Calculated properties

AM05 gives cubic PdInAl (F-43m) a theoretical E_gap of 0.0 eV.
PET-OMAD-S (machine-learned potential) gives HfNb2Si6 (C222) a lowest zone-centre optic mode frequency (negative when imaginary) of 114.3 cm⁻¹.